[HISS] Sc3ZnO (P63/m): electronic density of states near the Fermi level (within about 0.2 eV) = 0.823 states/eV per atom
[DFT-r2SCAN] tetragonal BaPt2Al2 (No. 139): electronic density of states near the Fermi level (within about 0.2 eV) = 0.418 states/eV per atom, polarization-averaged intraband plasma energy = 5.079 eV, intraband plasma frequency ω_p (E ∥ ab) = 5.777 eV, ω_p ∥ c = 3.260 eV, directionally averaged resistivity–mean free path product = 14.16 10⁻¹⁶ Ω m², product of resistivity and electron mean free path in the ab plane = 11.02 10⁻¹⁶ Ω m²
[AM05] tetragonal CaLa2Zn3 (No. 123): electronic density of states near the Fermi level (within about 0.2 eV) = 0.721 states/eV per atom
[DFT-HSE06] orthorhombic Ba2Cu3Se5 (No. 65): electronic density of states near the Fermi level (within about 0.2 eV) = 0.246 states/eV per atom
[rVV10] monoclinic TaPt5 (No. 12): electronic density of states near the Fermi level (within about 0.2 eV) = 0.723 states/eV per atom
[AM05] rhombohedral Mo2InC (No. 160): electronic density of states near the Fermi level (within about 0.2 eV) = 0.578 states/eV per atom, average Fermi velocity = 4.482 10⁵ m/s
[DFT-HSE06] fluorite-type LaH2 (Fm-3m), +2% biaxial strain in the (110) plane: electronic density of states near the Fermi level (within about 0.2 eV) = 0.252 states/eV per atom, average Fermi velocity = 6.445 10⁵ m/s, strain energy = 5.187 meV/atom, average of the two in-plane principal stresses (tension taken as positive) = 2.716 GPa
[DFT-PBEsol] orthorhombic Co2CuAl3 (No. 65): electronic density of states near the Fermi level (within about 0.2 eV) = 0.587 states/eV per atom, Hill-averaged shear modulus G_H = 50.87 GPa, aggregate Young's modulus Y (VRH) = 138.8 GPa, Poisson's ratio (Voigt–Reuss–Hill average) = 0.365, speed of sound (longitudinal, polycrystalline) = 6.222 km/s, transverse elastic wave velocity in the polycrystal = 2.872 km/s